Simulation summary

TaMo3S6Se2 in P-6m2, P substituting for S (site 3 of 3), 1 in 18 by HSE06+D3(BJ) -> density of states N(E) averaged over approximately EF ± 0.4 eV 0.222 states/eV per atom
β-LiPb by LAK -> density of states N(E) averaged over approximately EF ± 0.4 eV 0.325 states/eV per atom
NbPt6In in P4/mmm, Ti_{Nb}, 1 out of 4 by PBEsol -> density of states N(E) averaged over approximately EF ± 0.4 eV 0.388 states/eV per atom
Sc3Fe8Ga in R3m by WC -> density of states N(E) averaged over approximately EF ± 0.4 eV 0.826 states/eV per atom, spin polarization near EF -6.72 %, maximum local spin moment 1.774 μB
Pb2CdSnTe4 in P4mm, Cl_{Te} (next to 1 Cd, 1 Pb and 4 Sn), 1 out of 16 by r2SCAN -> density of states N(E) averaged over approximately EF ± 0.4 eV 0.131 states/eV per atom
NaCl-type indium(III) phosphide, W_{In}, 25% W-doped by WC -> density of states N(E) averaged over approximately EF ± 0.4 eV 0.587 states/eV per atom
LaScPd2 in P4/mmm, neutral Pd_{Sc}, supercell size: 32 atoms by r²SCAN+SOC -> density of states N(E) averaged over approximately EF ± 0.4 eV 0.732 states/eV per atom
Mg2ZnGa9 in P4/mmm, neutral H_{i}, supercell size: 24 atoms by r2SCAN -> density of states N(E) averaged over approximately EF ± 0.4 eV 0.305 states/eV per atom
TaWSe2Te2 in P3m1, neutral Se_{Te} (site 4 of 4), supercell size: 36 atoms by r2SCAN -> density of states N(E) averaged over approximately EF ± 0.4 eV 0.392 states/eV per atom
W in Pm-3n, Cu substituting for W (12-fold site), 1 in 32 by r²SCAN+SOC -> density of states N(E) averaged over approximately EF ± 0.4 eV 0.391 states/eV per atom
B2 IrAl in Pm-3m, Ge_{Ir}, 1 out of 16 by BLYP -> density of states N(E) averaged over approximately EF ± 0.4 eV 0.269 states/eV per atom
Nb3Ru7Ir2 in P-4m2, neutral V_{Nb} (next to 4 Ir and 8 Ru), supercell size: 48 atoms by r2SCAN (remark: doubtful: the average over energy may be far from the value at the Fermi level itself, and can even change the other way) -> density of states N(E) averaged over approximately EF ± 0.4 eV 1.008 states/eV per atom
TaNb4Se2S2 in C2/m, Br_{S}, 1 out of 6 by AM05 -> density of states N(E) averaged over approximately EF ± 0.4 eV 0.552 states/eV per atom
Cu3Au-type Ni3Sn by AM05 -> density of states N(E) averaged over approximately EF ± 0.4 eV 0.880 states/eV per atom
Ta4WRu3 in I4/mmm by HSE03 -> density of states N(E) averaged over approximately EF ± 0.4 eV 0.663 states/eV per atom
YRh4NiGa2 in P4/mmm, neutral Rh_{Ni}, supercell size: 32 atoms by r²SCAN+rVV10 -> density of states N(E) averaged over approximately EF ± 0.4 eV 0.523 states/eV per atom, spin polarization near EF -32.75 %, net spin magnetization integrated over the cell 6.278 μB, maximum local spin moment 1.046 μB
PdAgCu4Sn2 in Pm by PBEsol -> density of states N(E) averaged over approximately EF ± 0.4 eV 0.309 states/eV per atom
Ni2Au3CuSn6 in P-3m1, neutral Au_{Sn} (site 3 of 3), supercell size: 36 atoms by HSE06 -> density of states N(E) averaged over approximately EF ± 0.4 eV 0.313 states/eV per atom
Sc3RuCo2Sn3 in P-62m, As substituting for Sn, 1 in 9 by HSE06 -> density of states N(E) averaged over approximately EF ± 0.4 eV 0.280 states/eV per atom, spin polarization near EF -4.79 %, net spin magnetization integrated over the cell 7.056 μB, maximum local spin moment 1.801 μB
ScZr7 in Immm by HSE06 -> density of states N(E) averaged over approximately EF ± 0.4 eV 0.607 states/eV per atom
Ni2AgIn in P-3m1, Ge_{In} (6-fold site), 1 out of 9 by N12 -> density of states N(E) averaged over approximately EF ± 0.4 eV 0.766 states/eV per atom
Zr6AuSn2 in P31m by r²SCAN+SOC -> density of states N(E) averaged over approximately EF ± 0.4 eV 0.892 states/eV per atom
MgYCu2 in Fm-3m by r²SCAN+SOC -> density of states N(E) averaged over approximately EF ± 0.4 eV 0.624 states/eV per atom
A15 Nb3Te, Re_{Nb}, 1 out of 24 by OFR2 -> density of states N(E) averaged over approximately EF ± 0.4 eV 0.555 states/eV per atom